Computed values

MS2 predicts that ScSeH (P-6m2) has a calculated lowest direct bandgap of 1.182 eV.

HSE06 gives Al4P2AsSb (Amm2) a calculated lowest direct bandgap of 1.266 eV.

PBEsol0+SOC gives Mg3Hg3Se5Te (P3m1) a calculated lowest direct bandgap of 0.597 eV.

r2SCAN0 predicts that Al6SbAs5 (Cm) has a calculated lowest direct bandgap of 1.573 eV.

HSE06 gives Hg2ZnSeTe2 (Imm2) (under 3 GPa) a calculated lowest direct bandgap of 0.522 eV.

HSE06@PBE predicts that KNa2Sb (Fm-3m) ((001) biaxial strain, ε = -1.6%) has a calculated lowest direct bandgap of 1.506 eV. In the lab, unstrained KNa2Sb (Fm-3m) shows a band gap of 1.0 eV.

WC gives KTlS (P3m1) a calculated lowest direct bandgap of 1.620 eV.

PBEsol predicts that BeZn4Se4Te (Imm2) has a calculated lowest direct bandgap of 1.243 eV.

B1WC predicts that CdZn3SeTe3 (Pmm2) (same cell size and shape as MgZn3SeTe3) has a calculated lowest direct bandgap of 1.861 eV.

HSE06 predicts that RbCl2 (I4/mmm) has a calculated lowest direct bandgap of 4.248 eV.

HSE06+D3(BJ) predicts that Sb2AsS2 (C2/m) (under 3 GPa) (remark: doubtful: the gap is so narrow that the bands may be crossed or inverted) has a calculated lowest direct bandgap of 0.348 eV.

LDA predicts that LiNbOsPb (F-43m) (same cell size and shape as LiNbOsSn) has a calculated lowest direct bandgap of 1.311 eV.

r2SCAN gives LaHgO6I (P312) a calculated lowest direct bandgap of 2.393 eV.

PBEsol predicts that chalcopyrite MgGeAs2 has a calculated lowest direct bandgap of 0.670 eV.

HSE06 gives Ca3Al2As4 (C2/c) (+2.4% biaxial strain in the (010) plane, other dimensions held) a calculated lowest direct bandgap of 1.848 eV, a ΔE vs. the undeformed cell of 9.868 meV per atom and an average of the two in-plane principal stresses (tension taken as positive) of 2.492 GPa.

HSE06 gives BaRhO6I (P312) ([11-20]–[0001] shear strain: +2.25%) a calculated lowest direct bandgap of 3.577 eV.